Computed values

1. Si(100)-(2×1)-H phase with all dimers doubly occupied as H–Si–Si–H, band of the bend of CH bonded to two C and Ru (the 5th highest in wavenumber of 6 such; 2 modes per cell) at the reacting site after the step Si-H* + RuCp2 → Si-Ru(C5H5)* + CpH, slab model with a cell area of 1.2 nm²: rev-vdW-DF2 (remark: not checked against measurements; the product may have lower forms) per-cell infrared absorption intensity for light polarized normal to the surface 0.1 km/mol
2. Ru(C6H6)(tmm) adsorbed on Ru(0001), tmm: trimethylenemethane: r²SCAN+rVV10//rev-vdW-DF2 (remark: the same calculation in rev-vdW-DF2 missed its lab check) adsorption energy ΔE_ads (exothermic negative) -2.09 eV, energy of formation from Ru(s), CH4(g) and H2(g) 11.53 eV
3. pre-reactive complex for the protonolysis reaction MoOCl3 + CH3OH → MoO(CH3O)Cl2 + HCl in the gas phase, spin multiplicity 2: ωB97X-D3(BJ) H-Cl internuclear distance for the bond formed in going from reactants to products 2.49 Å, Mayer bond index of the H-Cl bond that the reaction creates 0.03
4. zinc-blende SiC, substitutional W impurity at the C site (W_C), q = +2, W relaxed off-site, no electron–phonon scattering, defect density 1e20 cm⁻³: r²SCAN + T-matrix and Boltzmann transport (remark: this method missed its lab check on dopants that give free carriers; the defect's scattering is probably a little low; may not be converged in the phonon mesh) lattice thermal conductivity κ_L at 200 K 158 W/(m K), lattice thermal conductivity κ_L at 400 K 114 W/(m K), lattice thermal conductivity κ_L at 600 K 89.7 W/(m K)